Computed values

When La₃InSn₃ (100) [C2/m] (11.4 Å thick film) is calculated with PET-OMat-S (machine-learned potential), the surface energy is 0.61 J/m2. When ZrTi₂V₂N₅ (110) [I4/mmm] (8.5 Å thick film) is calculated with r2SCAN+SOC (remark: doubtful: it includes the strain energy of another functional's geometry), the surface energy is 1.21 J/m2. When a (010)-oriented surface of VO₂ (vanadium dioxide) [P-1] (5.0 Å thick film) is calculated with MACE-MPA-0 (machine-learned potential), the surface energy is 0.53 J/m2. When CoNi₅ (110) [P4/mmm] (5.2 Å thick film) is calculated with PET-OMat-S (machine-learned potential), the surface energy is 2.49 J/m2. We ran DFT-LDA on CsYSnCl₆ (11-20) [P312] (7.2 Å thick film) (remark: doubtful: it includes the strain energy of another functional's geometry) and found that its surface energy is 0.19 J/m2. We ran DFT (PBEsol) on CoNi₂Cu₂Al₅ (110) [P4mm] (8.2 Å thick film) and found that its surface energy is 1.59 J/m2. When Co₂ZrGe₂ (100) [I4/mmm] (7.5 Å thick film) is calculated with HISS+SOC (remark: doubtful: it includes the strain energy of another functional's geometry), the surface energy is 2.40 J/m2. When In₂Ga₂STe₃ (11-20) [R3m] (10.4 Å thick film) is calculated with HSE06 hybrid DFT (remark: doubtful: it includes the strain energy of another functional's geometry), the surface energy is 0.09 J/m2. We ran DFT (PBEsol) on MgNiIn (100) [Pnma] (17.0 Å thick film) and found that its surface energy is 1.20 J/m2. We ran MACE-MPA-0 (machine-learned potential) on indium antimonide-IV (110) [Cmcm] (4.3 Å thick film) (remark: doubtful: the cells may differ in a second way, such as a distortion that only some of them made, so their differences needn't come from the stated change) and found that its surface energy is 0.35 J/m2. We ran DFT (PBEsol) on Zr₂NiAsP (11-20) [P6₃/mmc] (3.8 Å thick film) and found that its surface energy is 1.85 J/m2. When the (010) surface of HfZr3N2 [Amm2] (11.4 Å film) is calculated with DFT (PBEsol), the surface energy is 2.29 J/m2.